Computed values

PBEsol run on LiAg2VS3Se (space group #8) finished: bulk modulus = 21 GPa